Computed values

PBEsol gives the neutral He interstitial (He<sub>i</sub>) in LaAgOSe (P4/nmm, tetragonal) (32 atoms per supercell, pure elements as reference) a ΔE<sub>f</sub> of 1.11 eV.
HSE12 predicts that the (100) surface of Cs2NbSeCl5 (I4mm) (14.6 Å film) (remark: doubtful: it includes the strain energy of another functional's geometry) has a γ<sub>surf</sub> of 0.07 J/m².
r²SCAN+D3(BJ)-ATM predicts that the (010) surface of CaYCu2Ga4 (Amm2) (10.6 Å film) has a γ<sub>surf</sub> of 1.46 J/m².
PBEsol gives the (11-20) surface plane of Ti<sub>2</sub>Co<sub>3</sub>Al<sub>2</sub> (R3m, rhombohedral) (4.1 Å slab) a workfunction of 3.99 eV.
BLYP gives Fe substituting for Ni in Ni2SiO4 (Fd-3m) (1 in 8) (remark: doubtful: it includes the strain energy of another functional's geometry) an energy of substitution of -0.67 eV.
r²SCAN predicts that Ti<sub>2</sub>TaGe<sub>6</sub> (C222, orthorhombic) has an average DOS within approximately ±0.4 eV of the Fermi level of 0.324 states/eV per atom, a modulus of rigidity (Hill average) of 110.5 GPa, an isotropic Young's modulus in the Voigt–Reuss–Hill (VRH) scheme of 262.1 GPa, a ν<sub>VRH</sub> of 0.186, a v<sub>L</sub> (polycrystal) of 5.872 km s⁻¹ and a transverse sound velocity v<sub>t</sub> of the polycrystalline aggregate of 3.647 km s⁻¹.
HSEsol predicts that the (11-20) surface plane of InCdTiCl<sub>6</sub> (P312, trigonal) (13.2 Å slab) has a net spin moment of 0.11 μ_B/atom.
HSE06+BSE gives lithium metathioborate (I-42d, tetragonal) an index of refraction at 589 nm (excitons included) of 2.477.
r²SCAN+SOC predicts that the (100) surface plane of HfTiZnGa (I-4m2, tetragonal) (6.2 Å slab) has a workfunction of 3.96 eV.
LDA gives the (110) surface plane of Y<sub>2</sub>ZnIn (P4/mmm, tetragonal) (5.1 Å slab) (remark: doubtful: it includes the strain energy of another functional's geometry) a γ<sub>surf</sub> of 1.27 J/m².
r²SCAN gives a neutral Co-on-Si antisite defect (Co<sub>Si</sub>) (next to 7 Co and 3 Ni) in Co<sub>3</sub>NiSi<sub>2</sub> (Pmn2<sub>1</sub>, orthorhombic) (cell size N<sub>atoms</sub> = 24) an average DOS within approximately ±0.4 eV of the Fermi level of 0.499 states/eV per atom, a spin polarization near the Fermi level of -30.61 %, a total magnetization of the cell of 14.95 Bohr magnetons and a highest spin moment of any atom of 2.172 Bohr magnetons.
r²SCAN gives Ca<sub>4</sub>Ir<sub>4</sub>SO<sub>13</sub> (C2, monoclinic) (distant pair) an average DOS within approximately ±0.4 eV of the Fermi level of 0.635 states/eV per atom and a defect pairing energy (negative when pairing is favourable) of -0.001 eV.
LDA predicts that NbSn2 (I4/mmm) has an average DOS within approximately ±0.2 eV of the Fermi level of 0.395 states/eV per atom and an average Fermi velocity of 5.726 10⁵ m/s.
r²SCAN gives a neutral Al-on-Si antisite defect (Al<sub>Si</sub>) in RuRhAlSi (F-43m, cubic) (32 atoms per supercell, pure elements as reference) a ΔE<sub>f</sub> of -1.28 eV.
r²SCAN predicts that the (101) surface plane of Sr<sub>3</sub>Co<sub>2</sub>O<sub>4</sub>Cl<sub>2</sub> (I4/mmm, tetragonal) (11.4 Å slab) has a net spin moment of 0.46 μ_B/atom.
r²SCAN gives the (100) surface plane of BaPtNiAl<sub>5</sub> (Imm2, orthorhombic) (8.2 Å slab) a computed electronic band gap of 0.00 eV.